First-principles data

crystal & case & method & remark & length of the breaking Co-O bond in the transition state [Å] & magnitude of the TS imaginary frequency with the slab atoms held fixed [cm⁻¹] & net charge on the adsorbate at the saddle point (Bader partitioning) [e] & ΔE$_{ZPE}$‡ for the forward reaction [eV] \\
\hline
reaction Co(acac)2* → Co(acac)* + acac* on Si-terminated CoSi2(111) precovered with 4.7 I per nm² & 1.49 nm² cell, acac: acetylacetonate & rev-vdW-DF2 & getting through the layer probably has a higher barrier & 2.68 & 33 & -1.07 & -0.07 \\